Coᵢ migration in sapphire (Al₂O₃) (path: the lowest for long-range travel along one line, charge +3) was studied in DFT-r2SCAN (remark: a change of spin could lower the barrier; the supercell may bias an open shell's anisotropy; a doubtful electronic state; not checked against measurements), where its lowest principal value of the elastic dipole difference, saddle point minus orientation-averaged ground state (positive = expansive) equals 7.0 eV, its middle principal value of the elastic dipole difference between the transition state and the orientational average of the ground state, positive for expansion equals 9.5 eV and its largest principal value of the saddle-point elastic dipole tensor relative to the orientationally averaged ground-state dipole tensor (positive for lattice expansion) equals 10.9 eV.